DFT results

DFT-HSE06 predicts that TiNiPtAl [F-43m] (at 8 GPa) has a volume per atom of 13.3 Å3/atom. DFT-PBEsol gives CsRbNa2Ti2O6 [Amm2] (+2.4% [100] uniaxial strain) a volume per atom of 15.4 Å3/atom. DFT-r2SCAN predicts that NiCu2 [I4/mmm] (-1.6% [110] uniaxial strain) has a volume per atom of 11.0 Å3/atom. DFT-HSE06 predicts that MgCu2SiOTe3 [Cm] has a volume per atom of 22.8 Å3/atom.